DFT results

freestanding ZrO₂ membrane with (100) faces and 6 cation layers, derived from the polar oIII polymorph (Pca2_1), polar axis: c, surface substitution: one O by 2 Cl, substitutions per face: 1, cell area: 26 Å² by r²SCAN+rVV10 (remark: not checked against measurements) -> average bond length of surface Cl bonded to 1 cation 2.43 Å, average Bader charge of surface Cl bonded to 1 cation -0.65 e, ⟨d_M–Cl⟩ for surface μ_2-Cl 2.60 Å, mean Bader charge of 2-coordinate chlorine at the surface -0.68 e, ⟨d_M–O⟩ for surface μ_3-O 2.13 Å, mean Bader charge of 3-coordinate oxygen at the surface -1.27 e
a free-standing (011) film of 8 cation layers cut from polar orthorhombic (Pca21) HfO2, polar axis c, with 1 HCl taken up on each face per 37 Å² cell by r²SCAN+rVV10 (remark: not checked against measurements; it may have no barrier to the lower form; only metastable) -> mean bond length of Cl bound to 1 cation (at the polarization's positive face) 2.41 Å, mean Bader charge of Cl bound to 1 cation (at the polarization's positive face) -0.68 e, average metal–oxygen bond distance for O bonded to 3 cations at the positively poled surface 2.10 Å, mean Bader charge of 3-coordinate oxygen at the positively polarised face -1.30 e, average M–OH distance for OH bridging 2 metal centers on the P+ side 2.18 Å, mean net charge from Bader analysis of OH with 2 cation neighbours on the polarisation's positive face -0.71 e